DFT results

Task: estimate the DFT (PBEsol) result for TiGeN2O (Cc) (remark: doubtful).
Answer: mean electron effective mass 2.12 electron masses

Task: estimate the r2SCAN meta-GGA result for Pb₄Hf₂ZrSnO₁₂ (Amm2).
Answer: mean electron effective mass 0.33 electron masses

Task: estimate the DFT (PBEsol) result for In₂ScAlO₆ (R3).
Answer: mean electron effective mass 0.32 electron masses

Task: estimate the r2SCAN meta-GGA result for SrMgC₂O₆ (Pmc2₁).
Answer: mean electron effective mass 2.03 electron masses

Task: estimate the DFT-LDA result for InSc₂AlO₆ (R3).
Answer: mean electron effective mass 0.49 electron masses

Task: estimate the WC result for Pb₂HfZrS₆ (Pmc2₁).
Answer: mean electron effective mass 0.65 electron masses

Q: What does GLLB-SC give for BiSbSeTe2 (R3m) (remark: doubtful: the gap is so narrow that the bands may be inverted)?
A: The mean electron effective mass is 0.16 electron masses.

Task: estimate the DFT (PBEsol) result for Sr₂CaF₆ (P3̄m1).
Answer: mean electron effective mass 0.52 electron masses

Q: What does DFT-LDA give for Ba₄ZrPb₃O₁₂ (Im3̄m)?
A: The mean electron effective mass is 0.24 electron masses.

Task: estimate the rVV10 result for ScSnGeSbSeS₄ (P3m1).
Answer: mean electron effective mass 0.64 electron masses

Task: estimate the DFT (PBEsol) result for In₃Al₂P₂As₃ (R3m).
Answer: mean electron effective mass 0.06 electron masses

Q: What does revPBE give for BaSrTiO₄ (I4mm) (remark: doubtful)?
A: The mean electron effective mass is 0.64 electron masses.

Task: estimate the LDA (VWN) result for NaLi3I4 (Pm-3m).
Answer: mean electron effective mass 0.28 electron masses

Task: estimate the DFT (PBE) result for Sn₃PbF₈ (Pm3̄m).
Answer: mean electron effective mass 0.67 electron masses

Task: estimate the PBE+D3 result for Cs₂SnCl₆ (cesium tin(IV) chloride) (I4/mmm).
Answer: mean electron effective mass 0.56 electron masses

Q: What does PBEsol+D3(BJ) give for ordered ZnTe₀.₇₅Se₀.₂₅ (P4̄3m)?
A: The mean electron effective mass is 0.09 electron masses.

Q: What does DFT-LDA give for ordered Na₀.₇₅Li₀.₂₅H (Pm3̄m)?
A: The mean electron effective mass is 0.63 electron masses.

Task: estimate the DFT (PBEsol) result for AlInN2 (R3m).
Answer: mean electron effective mass 0.13 electron masses

Task: estimate the DFT (PBE) result for MgCdTiSnO6 (R3).
Answer: mean electron effective mass 0.47 electron masses

Task: estimate the LAK result for a free-standing 2D crystal of BiSbS₃.
Answer: mean electron effective mass 0.19 electron masses

Task: estimate the PBE+D3(BJ) result for WMoS₂Te₂ (Cm) (remark: doubtful).
Answer: mean electron effective mass 0.48 electron masses

Task: estimate the DFT (PBEsol) result for ScGa3In2N6 (Pm).
Answer: mean electron effective mass 0.26 electron masses

Q: What does PBE+D3(BJ) give for Li₃Ga₂AlO₆ (C2/m)?
A: The mean electron effective mass is 0.45 electron masses.

Q: What does PBEsol+D3(BJ) give for a free-standing 2D crystal of Bi₂Sb₄Se₆Te₃ (C2/m) (1 layer)?
A: The mean electron effective mass is 0.10 electron masses.